Task: estimate the DFT-PBEsol result for the band of the symmetric C-H stretch of CH3 bonded to Si (3 modes per cell) at the reacting site before the step O-SiMe3* + SiCl4 → O-SiCl3* + SiMe3Cl (earlier: SiMe3(NMe2) binds at O-H and loses NMe2 as HNMe2) on α-cristobalite SiO2(101) with 4.9 single silanols per nm² (1.6 nm² cell) (remark: such values missed their lab check in r2SCAN+rVV10).
Answer: intensity-weighted mean harmonic frequency 2945 cm⁻¹

Task: estimate the r²SCAN+rVV10 result for the band of the bend of OH bonded to three Al (the 4th highest in wavenumber of 4 such; 2 modes per cell) at the reacting site after the step O-H* + SiMe3(NMe2) → O-SiMe3* + HNMe2 on hydroxyl-covered α-Al₂O₃(11̄02) with terminal OH at 4.1/nm² and bridge-bonded OH at 4.1/nm² (lateral cell size 1.2 nm²) (remark: such values missed their lab check in r2SCAN+rVV10; the product may have lower forms).
Answer: intensity-weighted mean harmonic frequency 1076 cm⁻¹ and harmonic frequency of the deuterated isotopologue (D replacing H) 774 cm⁻¹

Task: estimate the r²SCAN+rVV10 result for the band of the symmetric Sn-Cl stretch of Cl bonded to Sn (mixed with the motion of the slab's own bonds; 2 modes per cell) at the reacting site after the step SnCl4(g) → SnCl3* + Cl* (at two bonded surface atoms (bare Si and bare Si)) on H/Si(110) (H-capped everywhere but the reacting site) (lateral cell size 1.3 nm²) (remark: the product may have lower forms; less sure, as it couples to atoms that were held).
Answer: intensity-weighted mean harmonic frequency 354 cm⁻¹ and harmonic frequency of the deuterated isotopologue (D replacing H) 349 cm⁻¹

Task: estimate the RPBE at r²SCAN's lattice result for a defect pair of a native O interstitial and W incorporated on the Hf sublattice in ordered Hf₀.₅Zr₀.₅O₂ in Pc, monoclinic (polar orthorhombic phase, Hf and Zr in alternate (001) planes, charge 0, at a 3-fold site of O, C1 symmetry, local vibrational mode: the highest of 2, mainly a stretch of W-O) (remark: its lab check passed, but had no case like this).
Answer: harmonic frequency 832 cm⁻¹

Q: What does DFT (r2SCAN) give for a defect pair of Si incorporated on the Ga sublattice and Si incorporated on the Ga sublattice in zinc-blende gallium(III) phosphide in F4̄3m, cubic (charge 0, Cs symmetry, local vibrational mode: the 6th highest of 6, in a phonon gap) (remark: its lab check passed, but had no case like this; the structure may be metastable in r2SCAN)?
A: The harmonic frequency is 269 cm⁻¹ and the harmonic frequency with ³⁰Si replacing ²⁸Si at both Si sites of the defect is 268 cm⁻¹.

Q: What does rev-vdW-DF2 give for the band of the O-H stretch of hydrogen-bonded OH bonded to two Hf (one mode per cell) at the reacting site before the step O-H* + Ru(EtCp)(dmpd) → O-Ru(EtCp)* + Hdmpd (dmpd = 2,4-dimethylpentadienyl) on hydroxylated monoclinic HfO2(-111), with 2.3 terminal OH and 2.3 bridging OH per nm² (1.3 nm² cell) (remark: such values missed their lab check in r2SCAN+rVV10)?
A: The harmonic vibrational frequency is 2950 cm⁻¹.

Q: What does DFT (r2SCAN) give for a defect pair of Ga incorporated on the Si sublattice and C on the Si site in 4H-silicon carbide (4H polytype, charge 0, Cs symmetry, local vibrational mode: the highest of 3, mostly of atoms other than the defect's C, in a phonon gap) (remark: its lab check passed, but had no case like this)?
A: The harmonic frequency is 702 cm⁻¹ and the harmonic frequency with ¹³C substituted for ¹²C at the defect C atom is 700 cm⁻¹.

Task: estimate the r²SCAN+rVV10 result for a gain peak (mostly the symmetric C-H stretch of CH3 bonded to N) in the infrared difference spectrum (after less before, reacting groups only, field normal to the surface, 20 cm-1 line width) of the step N-H* + Hf(NMe2)4 → N-Hf(NMe2)3* + HNMe2 on a-Si₃N₄ surface model with NH₂ and NH terminations (areal densities of 4.3 and 4.3 nm⁻², respectively) (lateral cell size 1.2 nm²) (remark: such values missed their lab check in r2SCAN+rVV10; one small patch, and a learned potential made the glass; the product may have lower forms).
Answer: harmonic vibrational frequency 2916 cm⁻¹

Task: estimate the RPBE at r²SCAN's lattice result for B incorporated on the Si sublattice in sinoite (disilicon dinitride oxide) (charge +1, C1 symmetry, local vibrational mode: the 3rd highest of 3, in a phonon gap) (remark: its lab check passed, but had no case like this).
Answer: harmonic frequency 814 cm⁻¹

Q: What does DFT-PBEsol give for the band of the in-plane vibration of H bonded to three Mo (the lower in wavenumber of 2 such; one mode per cell) at the reacting site after the step N2H4 → NHNH2* + H* (N2H4 dissociates at a bond to H) on Mo(110)-(2×1)-O surface, 0.5 ML O in threefold hollows (lateral cell size 1.1 nm²) (remark: such values missed their lab check in r2SCAN+rVV10; the product may have lower forms)?
A: The harmonic vibrational frequency is 577 cm⁻¹.

Q: What does rev-vdW-DF2 give for the band of the Ga-N stretch of NH2 bonded to Ga (mixed with the torsion of NH2 bonded to Ga; 11 modes per cell) on GaN(0001) covered by 3/4 ML NH₂ + 1/4 ML NH₃ at Ga atop sites (lateral cell size 1.0 nm²) (remark: the slab has an unscreened polarization field)?
A: The intensity-weighted mean harmonic frequency is 533 cm⁻¹.

Task: estimate the DFT-PBEsol result for the band of the N-H stretch of weakly hydrogen-bonded NH bonded to Al and Hf (one mode per cell) at the reacting site before the step N-H* + N-Hf(NH2)3* → (N)2Hf(NH2)2* + NH3 (earlier: HfCl4 binds at N-H and loses Cl as HCl, then NH3 replaces the grafted group's Cl with NH2, releasing HCl (three times)) on saturated AlN(101̄0) with one Al–NH₂ bond per topmost Al and one N–H bond per topmost N (lateral cell size 0.9 nm²) (remark: another conformer than in r2SCAN+rVV10).
Answer: harmonic vibrational frequency 3278 cm⁻¹

Q: What does PBEsol at r²SCAN's lattice give for a defect pair of H at an interstitial site and Cd incorporated on the In sublattice in zinc-blende indium(III) phosphide (charge 0, C3v symmetry, local vibrational mode: the 2nd highest of 3 found about its light atoms, a bend or wag of H across its bond to P, 2-fold degenerate)?
A: The harmonic mode frequency ω (64-site supercell, Brillouin zone sampled at one point) is 456 cm⁻¹.

Task: estimate the rev-vdW-DF2 result for the band of the up-and-down vibration of H bonded to three Co (one mode per cell) at the reacting site after the step aniline → NHPh* + H* (aniline dissociates at a bond to H) on Co(0001) with no preadsorbed species (lateral cell size 0.8 nm²) (remark: such values missed their lab check in r2SCAN+rVV10; the product may have lower forms).
Answer: harmonic vibrational frequency 1133 cm⁻¹

Task: estimate the r²SCAN+rVV10 result for a gain peak (mostly the antisymmetric deformation of CH3 bonded to N; the 2nd highest in wavenumber of 3 such) in the infrared difference spectrum (after less before, reacting groups only, field normal to the surface, 20 cm-1 line width) of the step Hf(NMe2)4 → Hf(NMe2)3* + NMe2* on Ru(0001) with no preadsorbed species (lateral cell size 1.0 nm²) (remark: such values missed their lab check in r2SCAN+rVV10; the product may have lower forms).
Answer: harmonic vibrational frequency 1447 cm⁻¹

Q: What does DFT (r2SCAN) give for Mg on C's site next to interstitial C in C in Fd-3m (charge -2, C1 but nearly Cs symmetry, further mode above the host's phonon bands: the highest of 5 calculated, largest on a C with 4 C as neighbours) (remark: the defect has a further local mode, which wasn't calculated)?
A: The harmonic frequency is 6522 cm⁻¹.